Crystal & Functional & Remark & Ti-N bond length in the transition state (breaking bond) [Å] & Q_ads^TS (Bader, net) [e] & ZPE correction to Ea,fwd [eV] \\
\hline
reaction Ti(N(CH3)2)2CpN* → Ti(N(CH3)2)CpN* + N(CH3)2* on N/Ti-terminated TiN(100) & rev-vdW-DF2 & the saddle has no imaginary mode on a rigid slab; the barrier may be too low, as DFT didn't follow the whole path & 2.65 & -1.08 & 0.04 \\